* PaLaSr2N4 [P2/m, No. 10]: r²SCAN mean electron effective mass 0.54 m_e
* Sn8Au2Ag [C2/m, No. 12]: r²SCAN states at the Fermi level 0.42 per eV per atom
* CaPt4In6 [P-6m2]: r²SCAN bulk modulus 112 GPa
* Zr5Ge2Sb [I4/mcm, No. 140]: r²SCAN interband ε2 (0.5 eV) 71, interband ε2 (0.75 eV) 33, interband ε2 (1 eV) 24, interband ε2 (1.25 eV) 20, interband ε2 (1.5 eV) 18, interband ε2 (2 eV) 16